Simulation summary

[PET-OMat-S (machine-learned potential)] tetragonal BaMnPAs (I4/mmm), +1.6% biaxial strain parallel to (110), zero out-of-plane strain: energy difference ΔE with respect to the unstrained lattice = 5.857 meV/atom, avg. in-plane stress (+ = tension) = 2.498 GPa